Crystal  Symmetry  Case  Theory  Remark  Result
Ta7WN8  No. 164  -  DFT-PBEsol  -  K0 361 GPa
Hf2SnSTe3Se2  No. 1  -  DFT-PBEsol  doubtful: it includes the strain energy of another functional's geometry  formation energy -0.74 eV per atom
InGa3BAs5  No. 160  -  HSE03  -  cell volume per atom 22.2 Å^3/atom
Fe2Al3  No. 164  in the Fe2Ga3 lattice  LDA (VWN)  -  total magnetic moment per atom 0.66 μB per atom